[PBE+D3(BJ)] Al5Ga5C6As2 [#156]: theoretical band gap = 0.00 eV